Simulation summary

substitutional carbon (C_O) with additional fluorine near the a-Al$_2$O$_3$/a-InGaZnO$_4$ heterointerface, 1.2 Å into the amorphous InGaZnO4 from interface 1 by HISS (remark: one site in one model; one charge is only metastable; includes a wider rearrangement of the stack; an unsure charge correction; its depth differs with its charge; the same calculation in HSE06 missed its lab check) => transition level above valence band of amorphous InGaZnO4 (+5/+4) 5.73 eV
oxygen interstitial near the heterointerface of an amorphous HfO$_2$ film on amorphous InGaZnO$_4$, 3.2 Å into the amorphous HfO2 from interface 2, bonded to 1 Hf + 1 O at charge +2, bonded to 1 Ga + 2 In + 1 Zn at charge -2 by r2SCAN (remark: one site in one model; one charge is only metastable; the defect moves or rebonds away from this site; its depth differs with its charge; the same calculation in HSE06 missed its lab check) => transition level above valence band of amorphous InGaZnO4 (0/-1) 1.61 eV
an O vacancy with added NH near the interface of amorphous SiO2 on amorphous InGaZnO4, 2.2 Å into the amorphous InGaZnO4 from interface 1 by TASK (remark: one site in one model; a metastable level in HSE06; the glass itself may hold the carrier; the passivant doesn't stay bonded at the defect; the defect moves or rebonds away from this site; includes a wider rearrangement of the stack; an unsure charge correction; the same calculation in HSE06 missed its lab check) => transition level above valence band of amorphous InGaZnO4 (+5/+4) 0.72 eV, transition level above valence band of amorphous InGaZnO4 (+4/+3) 1.57 eV